1. Rb₂Pt₃O₈ (space group Pmma): r2SCAN+rVV10 volume 15.9 A^3/atom
2. BaTa2O6 (space group P4/mmm): r2SCAN meta-GGA ΔEf -3.21 eV atom⁻¹
3. U₅Si₂B₄ (space group Immm): r2SCAN meta-GGA mass density 13.33 g/cm^3, cohesive energy of the solid 5.95 eV atom⁻¹, N(EF) 1.146 per eV per atom
4. Cs₄FeO₂I₂ (space group Immm): r2SCAN+rVV10 volume 40.0 A^3/atom
5. TlLu₂CuS₄ (space group R3m): HSE06 hybrid DFT computed band-gap energy 1.96 eV
6. CsPbAs (space group P3m1): r2SCAN+rVV10 ΔEf -0.47 eV atom⁻¹
7. Na₅(O₂)₃ (space group I4̄m2): r2SCAN meta-GGA mass density 2.50 g/cm^3, energy above the convex hull of competing phases 65 meV atom⁻¹, cohesive energy of the solid 3.08 eV atom⁻¹, N(EF) 0.33 per eV per atom
8. Np₂Ru₂Sn (space group P4/mbm): r2SCAN meta-GGA largest local moment 3.22 μ_B, spontaneous magnetization 0.70 T, magnitude of the spin polarisation of the Fermi-level density of states 38 %, energy of the lowest non-ferromagnetic order relative to the ferromagnetic state 21 meV per magnetic atom
9. ScBC₂N₂ (space group R3̄m): r2SCAN meta-GGA volume 12.4 A^3/atom
10. Co₄Pt (space group Pnma): GGA-PBE volume 11.9 A^3/atom
11. MgIn₂TiO₆ (space group Pmmn): r2SCAN+U ΔEf -2.56 eV atom⁻¹
12. NaClO₃ (sodium chlorate) (space group P2₁3): GGA-PBE computed band-gap energy 5.60 eV
13. Cr₅F₁₃ (space group P1̄): r2SCAN+U net magnetic moment μ 0.00 Bohr magnetons per atom
14. BaTe₂O₆ (space group Cmcm): r2SCAN meta-GGA shear modulus μ 38 GPa, Young's modulus E 100 GPa
15. BaEu2TiO5 (space group Immm): r2SCAN meta-GGA net magnetic moment μ 1.56 Bohr magnetons per atom
16. NiMnO(AsO₄) (space group C2/c): r2SCAN+U mass density 4.71 g/cm^3, energy above the convex hull of competing phases 24 meV atom⁻¹
17. Th₃Pt₃Sb₄ (space group I4̄3d): mBJ computed mBJ band gap indirectness (E_dir − Eg) 0.09 eV
18. Ca₂PtAl (space group Amm2): r2SCAN meta-GGA ΔEf -0.72 eV atom⁻¹
19. LiCeOsSi₂ (space group P4/nmm): r2SCAN meta-GGA volume 18.0 A^3/atom
20. Ra₂HgBi₂ (space group Ibam): r2SCAN+rVV10 shear modulus μ 13 GPa, Young's modulus E 35 GPa
21. LaPaS₄ (space group R3̄m): r2SCAN meta-GGA volume 24.3 A^3/atom
22. VF₂ (vanadium(II) fluoride) (space group Pa3̄): r2SCAN+U maximum spin polarization of the current over all directions 0.0 %, maximum altermagnetic spin splitting 0.00 eV, average altermagnetic spin splitting 0.000 eV, stabilization energy of the best altermagnetic state over the best non-altermagnetic state -1.0 meV per magnetic atom
23. Tl₃Mo₂Cl₉ (space group R3m): r2SCAN+U ΔEf -1.26 eV atom⁻¹
24. Ni₂Be₃Al (space group P6/mmm): r2SCAN meta-GGA mass density 4.72 g/cm^3, energy above the convex hull of competing phases 90 meV atom⁻¹, cohesive energy of the solid 4.38 eV atom⁻¹, N(EF) 0.35 per eV per atom